According to HSE06, CoFe₄Nb (F4̄3m, no. 216) has a calculated electronic band gap of 0.00 eV.

At the TASK level, CaBa₃S₄ (I4/mmm, no. 139) shows a calculated electronic band gap of 3.67 eV.